{"compound": "Ag2LaO4", "space_group": "#88", "method": "r2SCAN+D3(BJ)", "average DOS within approximately ±0.4 eV of the Fermi level [states/eV per atom]": 0.458}
{"compound": "YTi2Pd9", "space_group": "P4/mmm", "method": "HISS", "average DOS within approximately ±0.4 eV of the Fermi level [states/eV per atom]": 0.139}
{"compound": "AlCaGa2InIr", "space_group": "#51", "system": "Na_Ca, 1-in-4 replacement", "method": "HISS", "average DOS within approximately ±0.4 eV of the Fermi level [states/eV per atom]": 0.238}
{"compound": "ZrNbCAs", "space_group": "P-3m1", "system": "neutral As vacancy, 32-atom cell", "method": "r²SCAN", "average DOS within approximately ±0.4 eV of the Fermi level [states/eV per atom]": 0.296}
{"compound": "molybdenum disilicide (MoSi2)", "space_group": "#62", "system": "Al_Si (10-fold site), 1-in-16 replacement", "method": "r2SCAN+D3(BJ)-ATM+SOC", "average DOS within approximately ±0.4 eV of the Fermi level [states/eV per atom]": 0.153}
{"compound": "Ti3VZnAlC2", "space_group": "Cm", "method": "r²SCAN", "average DOS within approximately ±0.4 eV of the Fermi level [states/eV per atom]": 0.466, "mixing enthalpy with respect to P-6m2 V4ZnAlC2 and P-6m2 Ti4ZnAlC2 [meV per atom]": -6.516}
{"compound": "Ge3Nb5", "space_group": "#69", "system": "Be_Ge (10-fold site), 1-in-12 replacement", "method": "HSE12", "average DOS within approximately ±0.4 eV of the Fermi level [states/eV per atom]": 0.256}
{"compound": "indium (In)", "space_group": "#176", "method": "GGA-PBEsol", "average DOS within approximately ±0.4 eV of the Fermi level [states/eV per atom]": 0.483}
{"compound": "Ga2N2Nb5Ta", "space_group": "#38", "method": "r2SCAN+SOC", "average DOS within approximately ±0.4 eV of the Fermi level [states/eV per atom]": 0.431}
{"compound": "Ge3SiSn", "space_group": "#160", "method": "HSEsol", "average DOS within approximately ±0.4 eV of the Fermi level [states/eV per atom]": 0.024}
{"compound": "Hf4InSn", "space_group": "P4/mcc", "system": "Nb substituting for Hf, 1 in 16", "method": "GGA-PBEsol", "average DOS within approximately ±0.4 eV of the Fermi level [states/eV per atom]": 0.673}
{"compound": "L12 Fe3Ga", "system": "Mo_Fe, 1-in-24 replacement", "method": "GGA-PBEsol", "average DOS within approximately ±0.4 eV of the Fermi level [states/eV per atom]": 0.727, "spin polarization near EF [%]": -17.46, "total spin magnetic moment of the cell [μB]": 50.2, "maximum spin magnetic moment on a single atom [μB]": 2.388}
{"compound": "TaW3S2Se6", "space_group": "P-6m2", "system": "neutral S-on-Se antisite (site 2 of 3), 48-atom cell", "method": "r²SCAN", "average DOS within approximately ±0.4 eV of the Fermi level [states/eV per atom]": 0.171}
{"compound": "AgAlZr", "space_group": "#194", "system": "Hg_Al, 1-in-12 replacement", "method": "r²SCAN", "average DOS within approximately ±0.4 eV of the Fermi level [states/eV per atom]": 0.680}
{"compound": "FeGaMn", "space_group": "#107", "method": "GGA-PBEsol", "average DOS within approximately ±0.4 eV of the Fermi level [states/eV per atom]": 0.869, "spin polarization near EF [%]": 11.55, "maximum spin magnetic moment on a single atom [μB]": 0.767}
{"compound": "Bi3Mg4", "space_group": "#220", "system": "Bi_Mg⁰, supercell of 28 atoms", "method": "HSE12", "average DOS within approximately ±0.4 eV of the Fermi level [states/eV per atom]": 0.405}